r2SCAN meta-GGA gives orthorhombic Cu2SiSe3 (Cmc2_1) (calculated at 300 K) a frequency below which heat is carried (50%) of 30 cm-1 and a frequency below which heat is carried (90%) of 60 cm-1.

r2SCAN meta-GGA gives triclinic Na4SiO4 (P-1) (calculated at 600 K) a frequency below which heat is carried (50%) of 72 cm-1 and a frequency below which heat is carried (90%) of 239 cm-1.

r2SCAN meta-GGA predicts that Ba2AlRuO6 (R-3m) (at 600 K) has a frequency below which heat is carried (50%) of 61 cm-1 and a frequency below which heat is carried (90%) of 268 cm-1.

r2SCAN meta-GGA predicts that GaTaO4 (C2/m) (at 600 K) has a frequency below which heat is carried (50%) of 55 cm-1 and a frequency below which heat is carried (90%) of 255 cm-1.

r2SCAN meta-GGA gives monoclinic YSc5N6 (C2/m) (calculated at 300 K) a frequency below which heat is carried (50%) of 100 cm-1 and a frequency below which heat is carried (90%) of 305 cm-1.

r2SCAN+rVV10 gives BaSr3Sb2O (I4mm) (at 600 K) a frequency below which heat is carried (50%) of 43 cm-1 and a frequency below which heat is carried (90%) of 131 cm-1.

r2SCAN meta-GGA predicts that tetragonal YbHCl (P4/nmm) (calculated at 300 K) has a frequency below which heat is carried (50%) of 48 cm-1 and a frequency below which heat is carried (90%) of 106 cm-1.

r2SCAN+U predicts that orthorhombic MnV2O5 (Cmcm) (calculated at 300 K) has a frequency below which heat is carried (50%) of 75 cm-1 and a frequency below which heat is carried (90%) of 228 cm-1.